DFT results

At the r2SCAN+U level, tetragonal CrGaO₆Sn (P4₂nm, tetragonal) shows a log moment slope with log volume of 2.68 and a hydrostatic bulk modulus of 218 GPa.
According to r2SCAN+rVV10, orthorhombic C₄H₄CuN₃O₃ (Pnma, orthorhombic) has a hole density of states mass of 10 m_e, an effective density of valence states at 300 K of 8.2e+20 per cm³ and a distance to the next valence band of 0.00 eV.
At the r²SCAN level, tetragonal Fe₂NiPd (P4/mmm, tetragonal) shows a magnetisation of 1.64 T and a spin polarisation at Fermi level of -54 %.
According to r²SCAN, tetragonal CoGa₂NiY (I4̄m2, tetragonal) has a states at the Fermi level of 0.55 per eV per atom.
At the r²SCAN level, monoclinic Mn₃Pd₇ (C2/m, monoclinic) shows an elastic constant (C11) of 248 GPa, an elastic constant (C12) of 132 GPa, an elastic constant (C13) of 91.8 GPa, an elastic constant (C22) of 201 GPa, an elastic constant (C23) of 132 GPa and an elastic constant (C33) of 251 GPa.
At the r²SCAN level, tetragonal NiRuZr₄ (I422, tetragonal) shows an electrons per atom (filled shells, Zr 4d) of 3.0, a band centre from the Fermi level (filled shells, Zr 4d) of -1.77 eV, an electrons per atom (filled shells, Ni 3d) of 8.8, a band centre from the Fermi level (filled shells, Ni 3d) of -2.36 eV, an electrons per atom (filled shells, Ru 4d) of 7.4 and a band centre from the Fermi level (filled shells, Ru 4d) of -2.74 eV.
At the r2SCAN+rVV10 level, Cs2YbMgAs2 (P-4m2) shows an energy of formation of -0.96 eV per atom.
At the r²SCAN level, tetragonal HfInIrMg (P4mm, tetragonal) shows an elastic constant (C11) of 169 GPa, an elastic constant (C12) of 63.2 GPa, an elastic constant (C13) of 65.3 GPa, an elastic constant (C33) of 92.6 GPa, an elastic constant (C44) of 68.9 GPa and an elastic constant (C66) of 75.3 GPa.
According to r²SCAN, monoclinic Au₄Ba₇Zn (Cm, monoclinic) has a states at Fermi level with spin-orbit coupling of 0.69 per eV per atom.
At the r²SCAN level, orthorhombic PtSiZn (Pnma, orthorhombic) shows an absorption of a small sphere in water (400 to 700 nm) of 17 μm²/μm³ and an absorption of a small sphere in water (700 to 1350 nm) of 4.7 μm²/μm³.
At the r²SCAN level, rhombohedral Nb₃O₂₄P₆Zr (R3, rhombohedral) shows a theoretical least direct gap of 0.13 eV.
According to r2SCAN+rVV10, triclinic Ag₂Br₈RbTa (P1̄, triclinic) has an energy above hull of 81 meV/atom, a cohesive energy of 3.23 eV/atom, a density of 4.86 g/cm³ and a formation energy with spin-orbit coupling of -0.950 eV/atom.
At the r2SCAN + spin-orbit coupling level, CeTh3S8 (I4/mmm) shows a valence spin splitting of 0.00 meV, a valence spin splitting coefficient α of 0.00 eV Å, a conduction spin splitting of 0.00 meV and a conduction spin splitting coefficient α of 0.00 eV Å.
According to r2SCAN+U shifted to the HSE06 gap, CsPbNiF6 (P312) has a refractive index at 589 nm (across c) of 1.73 and a refractive index at 589 nm (along c) of 1.54.
According to r2SCAN+rVV10, triclinic Cl₁₃Fr₂ (P1̄, triclinic) has a volume of 32.2 Å³ per atom.
According to r²SCAN, hexagonal Ag₂In₃Sc₃ (P6̄2m, hexagonal) has a wavelength (dip in reflectance) of 430 nm and a reflectance (dip in reflectance) of 45 %.